DFT results

Compound; Symmetry; System; Functional; Remark; ⁶⁹Ga isotropic hyperfine coupling [MHz]; b(⁶⁹Ga) (axial hf term, A∥ = a + 2b) [MHz]
wurtzite GaN; P6_3mc; pair made of an iron dopant on a gallium site and a scandium dopant on a gallium site, charge +1, spin 2, about C1 symmetry, nucleus: Ga with 4 N at 1.92 to 1.97 Å, 3.24 Å from the atom with the most spin; DD-PBE0 on HSE06 geometries; the isotropic part lacks core polarization; 15.5; 1.79